DFT results

LAK with a full core hole on r2SCAN geometries predicts that an O atom (neighbours Ga at 1.83 Å (which has 4 O), Ga at 1.88 Å (4 O), Zn at 2.07 Å (5 O); 3.77 Å from the defect) at an O vacancy (charge 0; the missing O was bonded to 1 In, 2 Ga and 1 Zn; nearest metals Zn at 1.5 Å, Ga at 1.7 Å, Ga at 2.3 Å, In at 2.4 Å and Ga at 3.7 Å) in InGaZnO<sub>4</sub> in a low-density amorphous state at 5.53 g/cm³ (broadening = 1 eV, energy calibrated to expt. ZnO peak) (remark: such values missed their lab check; a learned potential made the glass) has an E<sub>onset</sub> (O K-edge, σ = 0.25 Mb) of 532.13 eV, a spectral centroid E<sub>c</sub> of the oxygen K-edge absorption in the range 528 to 548 eV of 538.32 eV, a X-ray absorption peak energy E<sub>p</sub> (O K edge, 1st of 2 peaks) of 535.0 eV and a hν at the 2nd of 2 O K-edge absorption maxima of 539.9 eV.

LAK with a full core hole on r2SCAN geometries gives the mean spectrum of 8 random O atoms in amorphous 2:2:1 indium-gallium-zinc oxide (quenched structure 1, no defects, broadening of 1 eV, energy axis shifted so the ZnO peak matches experiment) (remark: such values missed their lab check; a learned potential made the glass) an E<sub>onset</sub> (O K-edge, σ = 0.25 Mb) of 531.95 eV, a spectral centroid E<sub>c</sub> of the oxygen K-edge absorption in the range 528 to 548 eV of 538.33 eV, a X-ray absorption peak energy E<sub>p</sub> (O K edge, 1st of 2 peaks) of 533.9 eV and a hν at the 2nd of 2 O K-edge absorption maxima of 536.7 eV.

r2SCAN with half a core hole predicts that the mean spectrum of 32 random O atoms in amorphous 1:2:1 indium-gallium-zinc oxide (defects: none, broadening: 1 eV, energy calibration: ZnO peak (expt.)) (remark: such values missed their lab check; a learned potential made the glass) has an E<sub>onset</sub> (O K-edge, σ = 0.25 Mb) of 532.09 eV, a spectral centroid E<sub>c</sub> of the oxygen K-edge absorption in the range 528 to 548 eV of 538.94 eV, a X-ray absorption peak energy E<sub>p</sub> (O K edge, 1st of 2 peaks) of 535.2 eV and a hν at the 2nd of 2 O K-edge absorption maxima of 537.8 eV.

LAK with a full core hole on r2SCAN geometries predicts that an O atom (neighbours Ga at 1.84 Å (which has 4 O), Ga at 1.89 Å (5 O), Zn at 1.92 Å (5 O)) in amorphous 1:1:2 indium-gallium-zinc oxide (quenched structure 2, no defects, broadening of 1 eV, energy axis shifted so the ZnO peak matches experiment) (remark: such values missed their lab check; a learned potential made the glass) has an E<sub>onset</sub> (O K-edge, σ = 0.25 Mb) of 532.65 eV, a spectral centroid E<sub>c</sub> of the oxygen K-edge absorption in the range 528 to 548 eV of 538.94 eV, a X-ray absorption peak energy E<sub>p</sub> (O K edge, 1st of 3 peaks) of 534.7 eV, a hν at the 2nd of 3 O K-edge absorption maxima of 538.7 eV and an O K-edge absorption peak energy (3rd of 3 peaks) of 544.0 eV.

LAK with a full core hole on r2SCAN geometries gives an O atom (of a hydroxyl; neighbours In at 2.22 Å (which has 6 O), In at 2.26 Å (6 O), In at 2.60 Å (7 O); H at 0.975 Å; 0.97 Å from the defect) at interstitial H (charge +1; as a hydroxyl; nearest metals In at 2.6 Å, In at 2.7 Å, In at 2.8 Å, Ga at 2.9 Å and In at 3.5 Å) in amorphous oxide of In and Ga in the atomic ratio 3:1 (broadening = 1 eV, energy calibrated to expt. ZnO peak) (remark: such values missed their lab check; a learned potential made the glass) an E<sub>onset</sub> (O K-edge, σ = 0.25 Mb) of 533.54 eV, a spectral centroid E<sub>c</sub> of the oxygen K-edge absorption in the range 528 to 548 eV of 538.90 eV, a X-ray absorption peak energy E<sub>p</sub> (O K edge, 1st of 2 peaks) of 535.7 eV and a hν at the 2nd of 2 O K-edge absorption maxima of 538.6 eV.

LAK with a full core hole on r2SCAN geometries predicts that the mean spectrum of 8 random O atoms in amorphous 1:3:6 indium-gallium-zinc oxide (quenched structure 1, no defects, broadening of 1 eV, energy axis shifted so the ZnO peak matches experiment) (remark: such values missed their lab check; a learned potential made the glass) has an E<sub>onset</sub> (O K-edge, σ = 0.25 Mb) of 531.95 eV, a spectral centroid E<sub>c</sub> of the oxygen K-edge absorption in the range 528 to 548 eV of 538.53 eV, a X-ray absorption peak energy E<sub>p</sub> (O K edge, 1st of 2 peaks) of 535.0 eV and a hν at the 2nd of 2 O K-edge absorption maxima of 537.1 eV.

r2SCAN with half a core hole gives an O atom (neighbours Ga at 1.90 Å (which has 4 O), Ga at 1.99 Å (4 O), In at 2.19 Å (5 O), In at 2.54 Å (5 O); 2.11 Å from the defect) at an O vacancy (charge +2; the missing O was bonded to 3 In; nearest metals In at 2.3 Å, In at 2.4 Å, In at 2.7 Å, Ga at 3.0 Å and Zn at 3.1 Å) in amorphous 4:2:3 indium-gallium-zinc oxide (broadening = 1 eV, energy calibrated to expt. ZnO peak) (remark: such values missed their lab check; a learned potential made the glass; includes a lasting rearrangement of the glass) an E<sub>onset</sub> (O K-edge, σ = 0.25 Mb) of 531.64 eV, a spectral centroid E<sub>c</sub> of the oxygen K-edge absorption in the range 528 to 548 eV of 538.86 eV, a X-ray absorption peak energy E<sub>p</sub> (O K edge, 1st of 3 peaks) of 533.9 eV, a hν at the 2nd of 3 O K-edge absorption maxima of 538.4 eV and an O K-edge absorption peak energy (3rd of 3 peaks) of 546.3 eV.

r2SCAN with a full core hole gives an O atom (neighbours Ga at 1.86 Å (which has 4 O), Zn at 2.12 Å (4 O), In at 2.16 Å (5 O), Zn at 2.18 Å (4 O); 2.54 Å from the defect) at an O vacancy (charge +2; the missing O was bonded to 1 In, 1 Ga and 2 Zn; nearest metals In at 2.3 Å, Zn at 2.4 Å, Zn at 2.5 Å, Ga at 3.1 Å and Zn at 3.2 Å) in amorphous In-Ga-Zn oxide (In:Ga:Zn = 4:1:1) (1 eV broadening, energy scale calibrated to ZnO's measured peak) (remark: such values missed their lab check; a learned potential made the glass; includes a lasting rearrangement of the glass) an E<sub>onset</sub> (O K-edge, σ = 0.25 Mb) of 532.07 eV, a spectral centroid E<sub>c</sub> of the oxygen K-edge absorption in the range 528 to 548 eV of 538.29 eV, a X-ray absorption peak energy E<sub>p</sub> (O K edge, 1st of 2 peaks) of 533.9 eV and a hν at the 2nd of 2 O K-edge absorption maxima of 536.1 eV.

r2SCAN with half a core hole predicts that an O atom (neighbours In at 2.02 Å (which has 5 O), In at 2.06 Å (6 O), In at 2.09 Å (6 O)) in amorphous 3:1:1 indium-gallium-zinc oxide (quenched structure 4, no defects, broadening of 1 eV, energy axis shifted so the ZnO peak matches experiment) (remark: such values missed their lab check; a learned potential made the glass) has an E<sub>onset</sub> (O K-edge, σ = 0.25 Mb) of 531.20 eV, a spectral centroid E<sub>c</sub> of the oxygen K-edge absorption in the range 528 to 548 eV of 538.91 eV, a X-ray absorption peak energy E<sub>p</sub> (O K edge, 1st of 2 peaks) of 533.1 eV and a hν at the 2nd of 2 O K-edge absorption maxima of 542.7 eV.

LAK with a full core hole on r2SCAN geometries gives an O atom (neighbours Zn at 1.96 Å (which has 4 O), In at 2.07 Å (5 O), In at 2.08 Å (5 O)) in amorphous 1:1:4 indium-gallium-zinc oxide (quenched structure 4, no defects, broadening of 1 eV, energy axis shifted so the ZnO peak matches experiment) (remark: such values missed their lab check; a learned potential made the glass) an E<sub>onset</sub> (O K-edge, σ = 0.25 Mb) of 531.20 eV, a spectral centroid E<sub>c</sub> of the oxygen K-edge absorption in the range 528 to 548 eV of 538.01 eV, a X-ray absorption peak energy E<sub>p</sub> (O K edge, 1st of 4 peaks) of 532.6 eV, a hν at the 2nd of 4 O K-edge absorption maxima of 534.8 eV, an O K-edge absorption peak energy (3rd of 4 peaks) of 539.5 eV and a photon energy of the 4th of 4 absorption maxima at the oxygen K edge of 544.2 eV.

r2SCAN with a full core hole predicts that an O atom (neighbours Ga at 1.84 Å (which has 4 O), In at 2.08 Å (5 O), In at 2.13 Å (5 O)) in amorphous 10:1:1 indium-gallium-zinc oxide (quenched structure 1, no defects, broadening of 1 eV, energy axis shifted so the ZnO peak matches experiment) (remark: such values missed their lab check; a learned potential made the glass) has an E<sub>onset</sub> (O K-edge, σ = 0.25 Mb) of 531.69 eV, a spectral centroid E<sub>c</sub> of the oxygen K-edge absorption in the range 528 to 548 eV of 538.57 eV, a X-ray absorption peak energy E<sub>p</sub> (O K edge, 1st of 2 peaks) of 534.0 eV and a hν at the 2nd of 2 O K-edge absorption maxima of 540.0 eV.

r2SCAN with half a core hole gives an O atom (neighbours Ga at 1.90 Å (which has 4 O), Ga at 2.04 Å (5 O), Zn at 2.05 Å (4 O); 2.38 Å from the defect) at an O vacancy (charge +2; the missing O was bonded to 2 In, 1 Ga and 1 Zn; nearest metals In at 2.1 Å, Ga at 2.2 Å, Zn at 2.5 Å, Zn at 3.6 Å and In at 3.6 Å) in amorphous 1:3:2 indium-gallium-zinc oxide (broadening = 1 eV, energy calibrated to expt. ZnO peak) (remark: such values missed their lab check; a learned potential made the glass) an E<sub>onset</sub> (O K-edge, σ = 0.25 Mb) of 531.62 eV, a spectral centroid E<sub>c</sub> of the oxygen K-edge absorption in the range 528 to 548 eV of 538.44 eV, a X-ray absorption peak energy E<sub>p</sub> (O K edge, 1st of 3 peaks) of 534.2 eV, a hν at the 2nd of 3 O K-edge absorption maxima of 536.2 eV and an O K-edge absorption peak energy (3rd of 3 peaks) of 539.2 eV.